Computed values

1. Ge2ON2 (space group P-1): HSE06 computed energy gap 3.1 eV
2. Mn$_2$Fe$_3$Co$_7$Ga$_2$ (space group R-3m, #166): r2SCAN computed energy gap 0.0 eV